DFT results

Pb$_{3}$SrNb$_{2}$O$_{9}$ [P-3m1, #164] | r2SCAN+rVV10 | conduction-band effective mass: 0.52 mₑ
Y$_{3}$RhZn$_{2}$ [P4/mmm, #123] | PBEsol+U | near-Fermi-level density of states (DOS, window half-width ≈ 0.2 eV): 0.740 states/eV per atom
IrTiCu$_{6}$ [P4/mmm, #123] | DFT-PBEsol | volume: 12.4 Å3/atom
Pt$_{3}$Rh [Cmmm, #65] | DFT-PBEsol | electron-phonon resistivity at 300 K: 9.6 μΩ-cm
ordered Ba$_{0.5}$Sr$_{0.5}$LaI$_{5}$ [C2, #5] | r2SCAN+D3(BJ) | mean electronic dielectric constant ε$_{∞}$: 4.697 | n$_{∞}$ (orientational average): 2.167
ordered Hf$_{0.5}$Zr$_{0.5}$TaSi [Cm, #8] | PET-MAD-S 1.6 (machine-learned potential) | K$_{0}$: 152 GPa
AlB$_{3}$N$_{3}$Sb [Cm, #8] | vdW-DF2 (remark: doubtful: it includes the strain energy of another functional's geometry) | enthalpy of formation: -0.41 eV per atom
NaInSTe [Cc, #9] | DFT-r2SCAN | enthalpy of formation: -0.91 eV per atom
Zr2Ge [I4/mcm] | PET-OMat-S (machine-learned potential) | frequency of the lowest Γ-point optical mode (negative values denote imaginary frequencies): 118.2 cm-1
MgCdZnO$_{3}$ [P-3m1, #164], uniaxially strained by -1% along [0001] | DFT-r2SCAN | strain energy per atom: 0.810 meV atom⁻¹ | uniaxial stress (tension positive): -2.420 GPa
ordered CaAuAs$_{0.25}$P$_{0.75}$ [Fmm2, #42] | DFT-r2SCAN | enthalpy of formation: -0.98 eV per atom
Cu$_{4}$P [I4/m, #87] | SOGGA | volume: 11.4 Å3/atom